First-principles data

| Formula | Symmetry | System | Method | Result |
|---|---|---|---|---|
| Co2Hf3Si4 | C2/m | neutral Hf vacancy (13-fold site), 27-atom cell | hybrid DFT (HSE06) | density of states N(E) averaged over approximately EF ± 0.4 eV 0.356 states/eV per atom |
| MnFeCoNi | I-4m2 | - | DFT-PBEsol | density of states N(E) averaged over approximately EF ± 0.4 eV 1.306 states/eV per atom; electron spin polarization in an energy window around EF 28.40 %; largest atomic spin magnetic moment 1.914 μ_B |